According to LDA, orthorhombic YTiCu2Pd4 (space group Pmm2) (remark: doubtful: it includes the strain energy of another functional's geometry) has an E_mix (ref. YTiPd6 and YTiCu6, both Pmm2) of -40.26 meV/atom.